Calculated properties

r2SCAN predicts that Magnéli phase V₈O₁₅ (uniaxial strain ∥ [010]: +0.75%) has a density of states N(E) averaged over approximately E_F ± 0.4 eV of 0.400 states/eV per atom, an electron spin polarization in an energy window around E_F of 99.82 %, a highest spin magnetic moment among all atomic sites of 1.209 μB, a strain energy of 0.436 meV/atom and a uniaxial tensile stress (negative in compression) of 2.149 GPa. PBEsol predicts that Hf₃Sn in No. 194 (remark: doubtful: the cell is unstable against strain in DFT) has an elastic tensor component C11 of 133.9 GPa, an elastic tensor component C12 of 150.0 GPa, an elastic tensor component C13 of 76.64 GPa, an elastic tensor component C33 of 219.1 GPa and an elastic tensor component C44 of 44.07 GPa. PBEsol predicts that Cs₂GeBr₄ in No. 139 has a calculated direct band gap of 1.100 eV. HISS+SOC predicts that NbTe3 in Cmcm has a density of states N(E) averaged over approximately E_F ± 0.2 eV of 0.333 states/eV per atom. HSE06 gives LaCr₂SiGeC in No. 99 (remark: without LO-TO splitting) a highest optical phonon frequency at Γ of 546 cm-1. r2SCAN-L predicts that Li₂CaPbCl₆ in No. 146 has a calculated band gap E_g of 4.4 eV. PBEsol gives Pt₆Co₅Si in No. 65 a net magnetization of 0.9 μB/atom. LC-ωPBE predicts that SrCd₂F₆ in No. 12 has a calculated direct band gap of 11.84 eV. r2SCAN+rVV10+SOC predicts that BePb₄S₃Se₂ in No. 139 has a calculated direct band gap of 1.004 eV. r2SCAN gives Pb₃Hg₄STe₆ in No. 160 (lattice fixed to that of Cd₃Hg₄STe₆) (remark: doubtful: the gap is so narrow that the bands may be crossed or inverted) a calculated band gap E_g of 0.1 eV. r2SCAN gives Fe₅Ga₂Al in No. 139 (spin-restricted) a calculated band gap E_g of 0.0 eV. r2SCAN gives CsCl-type CaSe an atomic volume of 24 Å³ per atom.